First-principles data

According to r2SCAN+rVV10, GaEt3 adsorbed on bare Ru(0001) (coverage 0.99 per nm², reacted: split into GaC2H5 (on Ru) and 2 × C2H5 (on Ru), 2 Ga-C bonds opened) (remark: this method missed its lab check; other products may be lower) has an adsorption energy with surface reaction, referenced to the gas-phase molecule (exothermic negative) of -3.59 eV. According to RPBE//r2SCAN+rVV10, the etch step *NbCl2 + *Cl → NbCl3(g) (the Nb is an adatom, and takes Cl from the terrace) on Nb(110) bearing 0.8 terrace Cl per nm² (cell area 1.23 nm²) (remark: not checked against measurements; a higher saddle may lie on the way; the open-shell product is less sure; the saddle may be that of another motion) has an overall energy barrier, desorption included (largest energy rise from any state to any later state) of 3.84 eV. At the a mean-field microkinetic model on optB88-vdW//rev-vdW-DF2 (worse than guessing on published processes) level, thermal ALD, film: Al₃Ti, starting surface: Al₃Ti(110), Al-terminated, pulse sequence: TiBr₄, Al(CH₃)₂Cl, H₂ (doses: 10 Pa for 2 s then 100 Pa for 10 s then 100 Pa for 10 s, with 5 s purges) (remark: this model missed its lab check; saturation is unsure, as dense layers rebuild the surface; etching, with solid TiC favoured; that may be false, as this functional puts deposition too far uphill; the amount may depend on the film's assumed reach; the co-reactant alone keeps depositing its own metal) shows a net Al loading per cycle at T = 300 °C of -3.7 atoms/nm² and a net Ti loading per cycle at T = 300 °C of -1.2 atoms/nm². At the rev-vdW-DF2 level, HCO(ads) on CO-precovered Rh(111) with a CO areal density of 6.0 × 10^14 cm⁻² (A = 1.01 nm²) shows a sum of net atomic Bader charges over the adsorbate of -0.24 e, an adsorbate-induced work function change of -0.11 eV and a highest harmonic wavenumber of the adsorbate of 2917 cm⁻¹. According to r²SCAN, Clᵢ in nickel monoaluminide (NiAl) in Pm-3m, cubic has a relaxation volume V_rel calculated with a supercell of 216 lattice sites of 27.4 Å3, a nearest defect atom–Ni distance of 2.07 angstrom and a Bader net charge of the chlorine atom forming the defect of -1.16 e. At the optB88-vdW//rev-vdW-DF2 level, the reaction Rh(acac)3* → Rh(acac)2* + acac* on Si-terminated MnP-type RhSi(011) (axes b < a < c) (acac: acetylacetonate) (remark: the same calculation in rev-vdW-DF2 missed its lab check; the path may rise further; only an estimate, as no saddle converged) shows an activation energy from the adsorbed reactant of 0.42 eV and a transition-state level on the energy profile, with the gas-phase reactant as zero of -1.43 eV. At the rev-vdW-DF2 on r2SCAN+rVV10 geometries level, single Ag atom on freestanding GaSe monolayer with one Se vacancy in the top Se layer (remark: the same calculation in r2SCAN+rVV10 missed its lab check) shows an E_sheet + E_free atom − E_sheet+atom at the most stable site of 1.90 eV, an E_TS − E_free atom for penetration through the sheet of -0.31 eV, an energy relative to an adatom on the pristine sheet at its deepest site of -1.30 eV and an energy change from an adatom on the pristine sheet to the transition state for crossing the sheet of 0.28 eV. At the r2SCAN ΔSCF on r2SCAN+rVV10 geometries level, a Si atom (in SiH2; bonded to 2 H, and to N and 2 Ta of the surface) of reacted trisilylamine (split into SiH2 (on N and Ta), 3 × H (on Ta) and H4NSi2 (on N and Ta)) on structurally distorted (100)-oriented cubic TaN with a bare surface (adsorbed at an areal density of 0.65/nm²) (remark: not checked against measurements; the thin slab distorts; the surface is metastable, as it has a lower form; the slab is probably too thin, so it may be 0.4 eV off; other products may be lower) shows a Si 2p3/2 binding energy shift relative to Si bonded to 3 H and N in gas-phase SiH₃(NSi₂H₆), with the work function of the adsorbate-free surface added of -3.56 eV, an initial-state part of the Si 2p3/2 shift (relative to Si bonded to 3 H and N in gaseous SiH3(NSi2H6), after adding the adsorbate-free surface's work function) of -0.40 eV and a final-state (screening) part of the Si 2p3/2 shift (relative to Si bonded to 3 H and N in gaseous SiH3(NSi2H6), after adding the adsorbate-free surface's work function) of -3.16 eV. According to LAK on r2SCAN geometries, an O atom (bonded to 1 In, 1 Ga and 1 Zn; 2.98 Å from the defect) at interstitial H (charge -1; as H on metal; nearest metals Ga at 1.6 Å, Zn at 2.1 Å, Ga at 3.2 Å, Zn at 3.4 Å and In at 3.7 Å) in a-InGaZnO₄ (low density, 4.75 g/cc) (remark: such values missed their lab check; a learned potential made the glass; usually not the lowest form at this charge) has a ¹⁷O quadrupole coupling constant (C_Q) of 3.36 MHz. At the r²SCAN level, GaN (wurtzite), Si content 12.5% of cation sites, compensating cation vacancies 4.17% of cation sites (zero stress, one Ga₄₀Si₆N₄₈ special quasirandom structure (SQS), single-domain) (remark: not checked against measurements) shows a piezoelectric modulus e33 of 0.75 C/m2, a piezoelectric modulus e31 of -0.36 C/m2, a piezoelectric modulus e15 of -0.28 C/m2 and an effective piezoelectric stress coefficient e31,f of a clamped film of -0.54 C/m2. At the ωB97M-V//r2SCAN+rVV10 level, the reaction Si-H* + SiH3Cl → Si-SiH2Cl* + H2 on H-passivated Si(110) with a single H bonded to every outermost Si atom (supercell area of 1.25 nm²) (remark: not checked against measurements) shows an energy change of reaction from isolated reactants to adsorbed products of -0.14 eV, a reaction energy to the fully separated products, referenced to the separated reactants of -0.09 eV and an energy required to desorb the gaseous product of 0.05 eV. According to transition-state theory on PBE0-D3(BJ)//ωB97M-V, the gas-phase reaction Sc(iPr-amd)3 + H2O → Sc(OH)(iPr-amd)2 + HiPr-amd (iPr-amd: N,N'-diisopropylacetamidinato) (remark: not checked against measurements; the saddle lies below the separated products; the reactants first form a complex; the barrier from the reactants' complex may be much higher) has a log10 of the reaction frequency per molecule (s⁻¹) in 100 Pa of co-reactant at 200 °C of 2.1, a log10 of the reaction frequency per molecule (s⁻¹) in 100 Pa of co-reactant at 300 °C of 1.9 and a log10 of the reaction frequency per molecule (s⁻¹) in 100 Pa of co-reactant at 400 °C of 1.9. According to transition-state theory on r2SCAN+rVV10, the reaction [C4H9S]* + SiH3(NiPr2) → NiPr2* + [C4H9S]SiH3 (SiH3(NiPr2) = (diisopropylamino)silane) at a full inhibitor layer of butanethiol (bound by BuSH → C4H9S* + ½ H2; 6.1 per nm²) on bare Cu(111) (1.48 nm² cell, gas at 10 Pa) (remark: not checked against measurements; a surface atom is drawn up, over an unknown barrier; an inhibitor lifts off the surface, over an unknown barrier; from a constrained structure, not a true saddle; the final products' energy is unknown; with estimated vibrations) has a log10 of the net rate per site in s⁻¹ at 150 °C, for this reaction in the absence of competing ones of -44.2, a log10 of the net rate per site in s⁻¹ at 250 °C, for this reaction in the absence of competing ones of -36.0 and a log10 of the net rate per site in s⁻¹ at 350 °C, for this reaction in the absence of competing ones of -30.4. At the harmonic transition-state theory on rev-vdW-DF2 level, the dissociation step *CH₂C(O)CHCO → *CH₂C(CH)O + *CO on the (111) facet of Ni (remark: this method missed its lab check on barriers) shows a log10 k_fwd (s⁻¹) at 200 °C of 7.4, a log10 k_fwd (s⁻¹) at 300 °C of 8.5, a log10 k_fwd (s⁻¹) at 400 °C of 9.2 and a base-10 logarithm of the per-site reverse rate constant in s⁻¹ at 300 °C and unit coverages of 3.7. According to r2SCAN+rVV10//rev-vdW-DF2, the SiClI₃ adsorbate on the Si termination of hexagonal MoSi₂(10-11) (remark: the same calculation in rev-vdW-DF2 missed its lab check on binding energies) has a Gibbs adsorption energy within the harmonic approximation at 200 °C and 10 Pa of 0.64 eV, a Gibbs adsorption energy within the harmonic approximation at 300 °C and 10 Pa of 0.91 eV and a Gibbs adsorption energy within the harmonic approximation at 400 °C and 10 Pa of 1.18 eV. At the r2SCAN-D4//ωB97X-D3(BJ) level, gaseous Ga(NEt2) (name: (diethylamido)gallium) (remark: not checked against measurements) shows an ionization energy (adiabatic) of 7.14 eV. According to r2SCAN+rVV10 with HSE06 band edges, Sb_Mo in 2H-molybdenum(IV) selenide (remark: a charge may not be stable; this method missed its lab check) has a (+/0) defect level above the top of the valence band of 0.06 eV, a (+/0) defect level below the bottom of the conduction band of 1.34 eV, a (−/2−) defect level above the top of the valence band of 1.33 eV and a (−/2−) defect level below the bottom of the conduction band of 0.07 eV. According to r2SCAN+rVV10, antipolar orthorhombic (Pbca) ZrO2 with Ti on 6.25% of the cation sites (clamped to the polar phase's (001) plane at -1% biaxial strain, in its own lowest orientation, one quasi-random Zr30Ti2O64 cell) has an average Bader charge per Ti atom of 2.36 e, an average Bader charge per Zr atom of 2.69 e and an average Bader charge per O atom of -1.33 e. At the HSE06 level, Pt_W in free-standing monolayer 2H-WSe₂ (remark: a hybrid suits the metal reservoir poorly; a lower bound, as the guest's own compounds aren't counted; not checked against measurements) shows a formation energy at q = 0 under tungsten-rich conditions with face-centered cubic platinum as the Pt source of 3.58 eV and a formation energy at q = 0 under selenium-rich conditions with face-centered cubic platinum as the Pt source of 1.64 eV. At the r2SCAN-D4//ωB97X-D3(BJ) level, the gas-phase dissociative ionization e⁻ + Mo(EtCp)(CO) → Mo(CO) + EtCp⁺ + 2 e⁻ (remark: not checked against measurements; a ground state's spin is unsure) shows an E_th (thermochemical, 0 K) of 11.58 eV. At the HSE06 on r2SCAN geometries level, a Ga atom (with a share of the trapped electrons; neighbours O at 1.83, 1.83 and 1.93 Å; nearest metal Zn at 2.64 Å; 1.58 Å from the defect) at an O vacancy (charge 0; the missing O was bonded to 1 Ga and 3 Zn; nearest metals Ga at 1.6 Å, Zn at 1.6 Å, Zn at 1.9 Å, Zn at 2.5 Å and Zn at 3.3 Å) in a-InGaZnO (In:Ga:Zn = 1:3:6) (remark: such values missed their lab check; a learned potential made the glass) shows a nuclear quadrupole coupling constant C_Q of ⁷¹Ga of 17.1 MHz and an EFG asymmetry parameter η of 0.68. According to transition-state theory on r2SCAN+rVV10, the Ru monomer at an A step (square microfacet) on Ir(111) (remark: this method missed its lab check on barriers; functionals disagree on its spin) has a terrace hopping rate per path at 25 °C of 1.2e+08 s⁻¹, a terrace hopping rate per path at 100 °C of 8.6e+08 s⁻¹, a terrace hopping rate per path at 250 °C of 8.3e+09 s⁻¹ and a terrace hopping rate per path at 400 °C of 2.9e+10 s⁻¹. At the PBEsol level, the C11b WSi2(110) / 7.1 N atoms per nm² / C11b WSi2(110) junction (listed from the bottom up, close-packed rows parallel) (remark: the same calculation in r2SCAN missed its lab check; an idealized interface; a lower structure may exist) shows a W_sep at the weakest cut of 3.33 J/m^2. At the HSE06 ΔSCF on r2SCAN+rVV10 geometries level, a surface Zr atom (bonded to 6 O, and to Cl of the adsorbate; 1.1 Å below the adsorbate-free surface's top heavy atom) beside the adsorbed product of the step O-H* + HfCl4 → O-HfCl3* + HCl on OH-terminated m-ZrO₂(001) (7.5 bridging OH nm⁻²) (adsorbed at an areal density of 0.93/nm²) (remark: its lab check passed, but had no case like this; its calibration, in a metal, may not carry over; the product may have lower forms; less sure for a transition metal in a compound) shows a Zr 3d5/2 binding energy (referenced to the vacuum level of the adsorbate-free surface, calibrated to one measured line) of 186.62 eV. At the r²SCAN level, N occupying the oxygen site in amorphous 1:1:2 In-Ga-Zn oxide (O site with bonds to Ga (1.86, 1.88 Å) and Zn (1.99 Å) before defect formation, ε_F at the CBM, μ = ½E(N₂) and ½E(O₂)) (remark: a learned potential made the glass; not checked against measurements, and a related check on crystals missed; one site in one model; includes a lasting rearrangement of the glass; the holes would rather be in the valence band) shows an E_f (q = +1) of 5.90 eV. According to HSE06, Lu2Au in Pnma (r2SCAN structure, axes b < a < c) has a (ρ₀λ)_a, constant mean free path of 53.2 ×10⁻¹⁶ Ω m², a resistivity–mean free path product for transport along b, constant-λ approximation of 25.8 ×10⁻¹⁶ Ω m², a c-axis ρ₀λ figure of merit in the constant-mean-free-path approximation of 42.8 ×10⁻¹⁶ Ω m² and a resistivity-mean free path product ρλ in the constant-λ approximation (from the orientationally averaged conductivity) of 37.1 ×10⁻¹⁶ Ω m². At the r2SCAN + Boltzmann transport level, D022 Al3Hf(112) with one adsorbed N atom per cell (surface area per cell: 116 Å²) (remark: this method missed its lab check on pure metals) shows a degree of diffuse electron scattering, 1 - p (0 when purely specular) of 0.900, a surface-scattering contribution to the resistivity–thickness product per surface, thick-film limit, averaged over current directions of 23.85 μΩ cm nm, a resistivity size-effect coefficient per surface, Δρ × t, thick-film limit, transport along [11-1] of 30.17 μΩ cm nm, a resistivity size-effect coefficient per surface, Δρ × t, thick-film limit, transport along [1-10] of 17.57 μΩ cm nm, a non-specular (diffuse) scattering cross section per defect of 22.7 Å² and an increase in ρt over the clean surface, normalized to 1 defect per nm² of 6.01 μΩ cm nm. According to r2SCAN+rVV10, one Sc adatom on unsupported graphene with a four-atom hole (a C and its three first neighbours) whose 6 dangling bonds are each passivated by one H (adsorbed state, relaxed) (remark: this method missed its lab check) has a distance from the sheet's mid-plane of 0.37 angstrom. According to r2SCAN+rVV10, one Ni atom on a perfect, vacancy-free 1H-WSe₂ ML sheet (freestanding) (adsorbed state, relaxed) (remark: this method missed its lab check) has a distance from the sheet's mid-plane of 2.56 angstrom. At the r2SCAN-D4//ωB97X-D3(BJ) level, the gas-phase dissociative electron attachment e⁻ + CF2CFCF2 → CF2=C=CF2⁻ + F (parent molecule: pentafluoroallyl radical) (remark: not checked against measurements) shows an E_th (thermochemical, 0 K) of 2.21 eV. At the transition-state theory on r2SCAN+rVV10 level, the reaction O-[C3H9Si]* + MoO2Cl2 → O-MoOCl2(O[C3H9Si])* at a full inhibitor layer of (diethylamino)trimethylsilane (bound by SiMe3(NEt2) + H* → SiC3H9* + C4H11N; 2.8 per nm²) on amorphous SiO2 with 4.1 OH per nm² (1.45 nm² cell, gas at 10 Pa) (remark: not checked against measurements; one patch of a glass that a learned potential made; the product can fall back, so it assumes a further step that takes 1 s; the slab has a lower form; with estimated vibrations) shows a log10 of the net rate per site in s⁻¹ at 250 °C, for this reaction in the absence of competing ones of -12.0, a log10 of the net rate per site in s⁻¹ at 400 °C, for this reaction in the absence of competing ones of -12.6 and a log10 of the net rate per site in s⁻¹ at 550 °C, for this reaction in the absence of competing ones of -12.9. At the ωB97M-V//ωB97X-D3(BJ) level, gaseous Nb(NH2)4 (name: tetraamidoniobium) shows a Nb 4d AO contribution to the ionized MO (vertical ionization) of 84 %, a H 1s AO contribution to the ionized MO (vertical ionization) of 12 % and an RMS radius of the vertically ionized orbital of 1.4 angstrom.